formula, system, theory, remark, C_Q (e²qQ/h) of ¹⁷O [MHz], quadrupolar asymmetry
amorphous InGaZnO₄ generated with a cooling rate of 3 K/ps, "O atom (bonded to 1 In, 1 Ga and 1 Zn; 3.08 Å from the defect) at an O vacancy holding two H (charge 0; as two H on metals; the missing O was bonded to 2 In and 1 Zn; nearest metals In at 2.0 Å, In at 2.1 Å, Zn at 2.2 Å, Ga at 2.9 Å and Zn at 3.3 Å)", r2SCAN, such values missed their lab check; a learned potential made the glass, -3.21, 0.71